Simulation summary

| compound | case | method | remark | lowest segregation energy, referenced to a substitutional site in bulk MoSi2 (negative values favour segregation) [eV] |
|---|---|---|---|---|
| sulfur substituted for silicon at the (114)[1-10] symmetrical tilt grain boundary in C11b-structured MoSi2 | one solute atom per 0.81 nm² | DFT-r2SCAN | not checked against measurements | -1.19 |